Compound & Space group & System & Functional & Result \\
\hline
Al$_3$Ga$_3$N$_4$P$_2$ & Cm & (001) plane strained biaxially by -1.2% & PET-MAD-S 1.6 (machine-learned potential) & energy relative to the unstrained cell 2.995 meV/atom; mean in-plane stress, positive in tension -3.045 GPa \\
Sn$_2$Si$_4$C$_3$Ge$_3$ & Cm & (010) plane strained biaxially by -2.4% & PET-OMat-S (machine-learned potential) & volume 16.9 Å³/atom \\